Simulation summary

According to r2SCAN meta-GGA, N substituting for O close to the interface of SiO<sub>2</sub> with the polar 4H-SiC surfaces (0.9 Å into the amorphous SiO2 from interface 1, the Si face, (0001), of 4H-SiC against SiO2, at a site bonded to 2 Si) (remark: one site in one model; one charge is only metastable; its rebonding leaves an atom further out short of a bond; the same calculation in HSE06 missed its lab check) has a thermodynamic charge-state transition energy (+1/0) measured from the valence band top of 4H-SiC of -0.56 eV.